La substituting for V in scheelite-type YVO4 (space group I41/a) (1 in 4) was studied in PBEsol, where its lattice constant a equals 5.229 Å, its c lattice constant equals 11.13 Å, its ⟨d_NN⟩ (dopant site, 4-fold coordination) equals 2.282 Å and its lattice volume change on a per-atom basis equals 9.041 %.
Hf4RuZn3 (space group P4/mmm, tetragonal) was studied in r2SCAN, where its lattice constant a equals 3.253 Å, its c lattice constant equals 13.19 Å, its calculated density equals 12.03 g/cm3, its mean NN distance equals 2.820 Å and its smallest interatomic separation equals 2.804 Å.
Within r2SCAN, MgPtPd4 (space group Cmmm) is found to have a lattice constant a of 3.921 Å, a lattice constant b of 11.71 Å and a c lattice constant of 3.936 Å.
Within HSE06, Ge5Si7 (space group Pmm2, orthorhombic) is found to have a lattice constant a of 3.915 Å, a lattice constant b of 3.916 Å and a c lattice constant of 16.57 Å.